Simulation summary

Zr2Zn3Al in R-3m by r2SCAN -> volume 16.8 Å³/atom